DFT results

HfO2 [Pca21], N on O's site next to Ti on Hf's site, charge 0, spin 1/2, on the O site with 3 Hf at a mean 2.10 Å, about C1 symmetry, nucleus: O with 3 Hf at 2.02 to 2.16 Å, 2.69 Å from the atom with the most spin; HSE06 (remark: this charge is never the stable one; the electron may be partly the host's own); smallest-magnitude principal value of the ¹⁷O hyperfine tensor: -5.92 MHz; principal component of A(¹⁷O) with the second-largest magnitude: -5.98 MHz; largest-magnitude principal value of the ¹⁷O hyperfine tensor: -24.7 MHz; core-polarisation term of the isotropic ¹⁷O HFCC: 4.99 MHz
α-quartz SiO2 [P3221], As on Si's site next to Ga on Si's site, charge -1, spin 1/2, about C1 symmetry, nucleus: O with 1 Si at 1.62 Å and 1 As at 1.75 Å, 1.75 Å from the atom with the most spin; HSE06 (remark: this charge is never the stable one); smallest-magnitude principal value of the ¹⁷O hyperfine tensor: -31.8 MHz; principal component of A(¹⁷O) with the second-largest magnitude: -32.2 MHz; largest-magnitude principal value of the ¹⁷O hyperfine tensor: -53.2 MHz; core-polarisation term of the isotropic ¹⁷O HFCC: 4.52 MHz
monoclinic ZrO2 [P21/c, monoclinic], substitutional Ta impurity at the Zr site adjacent to a substitutional Mg impurity at the Zr site (Ta_Zr–Mg_Zr), charge -2, spin 1/2, about C1 symmetry, nucleus: O with 1 Ta at 2.02 Å and 2 Zr at 2.09 to 2.14 Å, 2.02 Å from the atom with the most spin; HSE06; smallest-magnitude principal value of the ¹⁷O hyperfine tensor: -1.57 MHz; principal component of A(¹⁷O) with the second-largest magnitude: 5.60 MHz; largest-magnitude principal value of the ¹⁷O hyperfine tensor: 7.57 MHz; core-polarisation term of the isotropic ¹⁷O HFCC: 0.18 MHz
bixbyite Y2O3, substitutional Ge impurity at the Y site (Ge_Y), charge 0, spin 1/2, on the Y site with 6 O at a mean 2.28 Å, about C3 symmetry, nucleus: O with 1 Ge at 1.89 Å and 3 Y at 2.35 to 2.46 Å, 1.89 Å from the atom with the most spin, mean of 3 alike; HSE06 (remark: this charge is never the stable one); smallest-magnitude principal value of the ¹⁷O hyperfine tensor: -38.2 MHz; principal component of A(¹⁷O) with the second-largest magnitude: -38.4 MHz; largest-magnitude principal value of the ¹⁷O hyperfine tensor: -79.4 MHz; core-polarisation term of the isotropic ¹⁷O HFCC: 10.5 MHz
MgO [Fm-3m], N on O's site next to a vacancy of Mg, charge +1, spin 1, about Cs symmetry, nucleus: O with 6 Mg at 2.07 to 2.15 Å, 3.95 Å from the atom with the most spin, mean of 2 alike; HSE06; smallest-magnitude principal value of the ¹⁷O hyperfine tensor: -0.15 MHz; principal component of A(¹⁷O) with the second-largest magnitude: -0.20 MHz; largest-magnitude principal value of the ¹⁷O hyperfine tensor: -1.39 MHz; core-polarisation term of the isotropic ¹⁷O HFCC: 0.20 MHz
corundum (Al2O3), substitutional Re impurity at the Al site (Re_Al), charge -1, spin 1/2, about C1 symmetry, nucleus: O with 3 Al at 1.81 to 2.01 Å and 1 Re at 2.08 Å, 2.08 Å from the atom with the most spin; HSE06; smallest-magnitude principal value of the ¹⁷O hyperfine tensor: 0.45 MHz; principal component of A(¹⁷O) with the second-largest magnitude: -1.12 MHz; largest-magnitude principal value of the ¹⁷O hyperfine tensor: -19.3 MHz; core-polarisation term of the isotropic ¹⁷O HFCC: 3.45 MHz